{"formula": "La3YO6", "sg": "Ia-3", "case": "(111) surface, ending in 3 O over 3 O and 3 O, from the bulk band edges", "xc": "HSE06", "ionisation energy [eV]": 5.9}
{"formula": "pyrochlore-type Sc₂Si₂O₇ (110) surface", "case": "terminated by half a layer of ScSi, with 2 O beneath, from the bulk band edges", "xc": "r2SCAN", "ionisation energy [eV]": 6.8}
{"formula": "β-Ca₃N₂ (011̄2) surface", "case": "Ca-terminated, with N beneath, from the bulk band edges", "xc": "HSE06", "ionisation energy [eV]": 3.4}
{"formula": "monoclinic ZnN₆ (011) surface", "sg": "P2₁/c", "case": "terminated by N (out of 3 N), with N, N, 2 N (out of 3 N) and N beneath, from the bulk band edges", "xc": "HSE06", "ionisation energy [eV]": 7.9}
{"formula": "AgRu(SO4)2", "sg": "C2/m", "case": "(001) surface, ending in half a plane of Ag over O, from the bulk band edges", "xc": "HSE06", "ionisation energy [eV]": 6.0}
{"formula": "orthorhombic RhAsS (001) surface", "sg": "Pca2₁", "case": "As-terminated, with Rh beneath, from the bulk band edges", "xc": "HSE06", "ionisation energy [eV]": 6.3}
{"formula": "hexagonal BeNaAs (112̄4) surface", "sg": "P6₃/mmc", "case": "BeNaAs-terminated, with BeNaAs beneath, from the bulk band edges", "xc": "HSE06", "ionisation energy [eV]": 4.7}
{"formula": "triclinic NiCu₄Si₂S₇ (1̄11) surface", "sg": "P1", "case": "S-terminated, with Ni beneath, from the bulk band edges", "xc": "r2SCAN", "ionisation energy [eV]": 5.8}